According to HSE, Ga3AlN3P (P3m1, No. 156) (remark: without LO-TO splitting) has a highest Γ-point phonon frequency of 737 cm⁻¹. At the GGA-PBEsol level, RbSrCO3F (P-6m2, No. 187) (biaxially strained by +2% in the (10-10) plane) (remark: without LO-TO splitting) shows a highest Γ-point phonon frequency of 1435 cm⁻¹. According to MACE-MPA-0 (machine-learned potential), CaIr2C2 (Fddd, No. 70) (remark: without LO-TO splitting) has a highest Γ-point phonon frequency of 630 cm⁻¹. According to BEEF-vdW, ZrNb3S8 (P-3m1) (remark: without LO-TO splitting) has a highest Γ-point phonon frequency of 371 cm⁻¹.